Calculated properties

[DFT-r2SCAN] SrRu2O6 (P-31m): modulus of rigidity (Hill average) = 39.45 GPa, Hill Young's modulus EH = 105.1 GPa, C11 = 228.6 GPa, C12 = 145.9 GPa, C13 = 60.58 GPa, C33 = 94.37 GPa
[DFT-PBEsol] LaMgBi₂ (I4/mmm): modulus of rigidity (Hill average) = 24.63 GPa, Hill Young's modulus EH = 62.84 GPa, C11 = 75.69 GPa, C12 = 33.58 GPa, C13 = 34.78 GPa, C33 = 64.23 GPa
[MACE-MPA-0 (machine-learned potential)] CuCo₂GaTe₄ (I4̄2m) (remark: not the ground state): modulus of rigidity (Hill average) = 18.69 GPa, Hill Young's modulus EH = 49.01 GPa, C11 = 59.07 GPa, C12 = 33.78 GPa, C13 = 35.86 GPa, C33 = 60.23 GPa
[PET-OMAD-S (machine-learned potential)] SnPb₅SeTe₅ (Cm): modulus of rigidity (Hill average) = 20.33 GPa, Hill Young's modulus EH = 52.44 GPa, νH = 0.290, polycrystalline longitudinal elastic wave velocity vl = 2.921 km/s, aggregate shear-wave velocity VS = 1.589 km/s, Debye temperature derived from elastic moduli = 165.9 K
[SevenNet-l3i5 (machine-learned potential)] Sc₃Ni₂Si₄ (C2/m): modulus of rigidity (Hill average) = 54.07 GPa, Hill Young's modulus EH = 142.2 GPa, νH = 0.315, polycrystalline longitudinal elastic wave velocity vl = 6.791 km/s, aggregate shear-wave velocity VS = 3.532 km/s, Debye temperature derived from elastic moduli = 471.7 K
[MACE-MPA-0 (machine-learned potential)] Mn₂Pb (P6̄2m): modulus of rigidity (Hill average) = 16.65 GPa, Hill Young's modulus EH = 45.93 GPa, C11 = 79.30 GPa, C12 = 61.82 GPa, C13 = 44.50 GPa, C33 = 109.6 GPa
[PET-OMat-S (machine-learned potential)] Ca₃PbSe₄ (I4/mmm): modulus of rigidity (Hill average) = 29.82 GPa, Hill Young's modulus EH = 74.36 GPa, max. Γ phonon freq. (computed cell) = 196.5 cm-1, ΔE relative to the P4/mmm configuration = -2.494 meV atom⁻¹, νH = 0.247, polycrystalline longitudinal elastic wave velocity vl = 4.276 km/s
[MACE-MPA-0 (machine-learned potential)] Ni₂PdIn₂ (P3m1), at the lattice parameters of Ni₂CuIn₂: modulus of rigidity (Hill average) = 36.31 GPa, Hill Young's modulus EH = 99.30 GPa, C11 = 171.0 GPa, C12 = 122.8 GPa, C13 = 70.16 GPa, C33 = 255.8 GPa
[PET-OMat-S (machine-learned potential)] Ti₂Ir₂Co₂MgGa (P4̄m2): modulus of rigidity (Hill average) = 66.78 GPa, Hill Young's modulus EH = 178.3 GPa, C11 = 291.3 GPa, C12 = 92.94 GPa, C13 = 156.8 GPa, C33 = 226.7 GPa
[SevenNet-l3i5 (machine-learned potential)] ZrNb₂WC₄ (C2/m): modulus of rigidity (Hill average) = 134.5 GPa, Hill Young's modulus EH = 345.1 GPa, νH = 0.283, polycrystalline longitudinal elastic wave velocity vl = 7.002 km/s, aggregate shear-wave velocity VS = 3.851 km/s, Debye temperature derived from elastic moduli = 563.7 K
[MEAM (force field)] CrNi5 (P4/mmm): modulus of rigidity (Hill average) = 82.09 GPa, Hill Young's modulus EH = 214.5 GPa, C11 = 324.3 GPa, C12 = 79.72 GPa, C13 = 152.9 GPa, C33 = 246.2 GPa
[DFT-PBEsol] In₃AlNP₃ (P3m1): modulus of rigidity (Hill average) = 34.13 GPa, Hill Young's modulus EH = 89.62 GPa, C11 = 125.1 GPa, C12 = 58.28 GPa, C13 = 49.32 GPa, C33 = 156.1 GPa
[PET-MAD-S 1.6 (machine-learned potential)] Ba₃Ag₂Sb₄ (C2/m): modulus of rigidity (Hill average) = 17.77 GPa, Hill Young's modulus EH = 46.31 GPa, νH = 0.303, polycrystalline longitudinal elastic wave velocity vl = 3.192 km/s, aggregate shear-wave velocity VS = 1.698 km/s, Debye temperature derived from elastic moduli = 175.5 K
[SevenNet-0 (machine-learned potential)] Ti₂Pd₂Co₂ZnAl (P4̄m2): modulus of rigidity (Hill average) = 30.13 GPa, Hill Young's modulus EH = 84.95 GPa, C11 = 186.2 GPa, C12 = 127.3 GPa, C13 = 151.7 GPa, C33 = 185.5 GPa
[PET-MAD-S 1.6 (machine-learned potential)] Rb₂SbSeCl₅ (I4mm): modulus of rigidity (Hill average) = 8.31 GPa, Hill Young's modulus EH = 20.84 GPa, C11 = 28.03 GPa, C12 = 4.52 GPa, C13 = 9.87 GPa, C33 = 22.58 GPa
[PET-OMat-S (machine-learned potential)] Sc₆CuTeSe (P6̄2m): modulus of rigidity (Hill average) = 37.04 GPa, Hill Young's modulus EH = 95.07 GPa, max. Γ phonon freq. (computed cell) = 260.2 cm-1, ΔE relative to the P6̄ configuration = 0.994 meV atom⁻¹, νH = 0.283, polycrystalline longitudinal elastic wave velocity vl = 5.091 km/s
[MACE-MPA-0 (machine-learned potential)] MnFe₃CoNi₃ (Imm2): modulus of rigidity (Hill average) = 77.29 GPa, Hill Young's modulus EH = 198.2 GPa, νH = 0.282, polycrystalline longitudinal elastic wave velocity vl = 5.556 km/s, aggregate shear-wave velocity VS = 3.061 km/s, Debye temperature derived from elastic moduli = 449.8 K
[MACE-MPA-0 (machine-learned potential)] Ru₅Co₂Ni (R3̄m): modulus of rigidity (Hill average) = 68.22 GPa, Hill Young's modulus EH = 187.3 GPa, C11 = 433.2 GPa, C12 = 220.7 GPa, C13 = 175.3 GPa, C33 = 277.2 GPa
[EAM (force field)] Co2Ni (P-3m1): modulus of rigidity (Hill average) = 69.51 GPa, Hill Young's modulus EH = 184.6 GPa, C11 = 299.7 GPa, C12 = 130.8 GPa, C13 = 106.3 GPa, C33 = 321.1 GPa
[DFT-PBEsol] ordered Sr₀.₅Ca₀.₅Te₂ (P4/nbm): modulus of rigidity (Hill average) = 21.73 GPa, Hill Young's modulus EH = 54.97 GPa, C11 = 65.77 GPa, C12 = 43.24 GPa, C13 = 20.77 GPa, C33 = 56.40 GPa
[SevenNet-l3i5 (machine-learned potential)] Ni₂VTaO₆ (R3): modulus of rigidity (Hill average) = 58.93 GPa, Hill Young's modulus EH = 159.4 GPa, C11 = 265.0 GPa, C12 = 152.2 GPa, C13 = 137.2 GPa, C33 = 245.5 GPa
[MACE-MPA-0 (machine-learned potential)] In₅P₂As₂Sb (C2): modulus of rigidity (Hill average) = 22.14 GPa, Hill Young's modulus EH = 58.53 GPa, νH = 0.322, Vickers hardness predicted by an empirical model = 3.344 GPa, polycrystalline longitudinal elastic wave velocity vl = 4.051 km/s, aggregate shear-wave velocity VS = 2.077 km/s
[SevenNet-0 (machine-learned potential)] Fe₃CoNi₂ (C2/m), at the lattice parameters of Fe₃CoPd₂ (remark: doubtful: it relaxed to a cell whose proportions differ from the given one's by over 8%): modulus of rigidity (Hill average) = 28.07 GPa, Hill Young's modulus EH = 77.90 GPa, νH = 0.387, polycrystalline longitudinal elastic wave velocity vl = 4.505 km/s, aggregate shear-wave velocity VS = 1.932 km/s, Debye temperature derived from elastic moduli = 278.9 K
[MACE-MPA-0 (machine-learned potential)] Ga₃B₂SbN₃As₃ (P31m): modulus of rigidity (Hill average) = 30.62 GPa, Hill Young's modulus EH = 80.37 GPa, C11 = 125.7 GPa, C12 = 54.77 GPa, C13 = 42.23 GPa, C33 = 115.3 GPa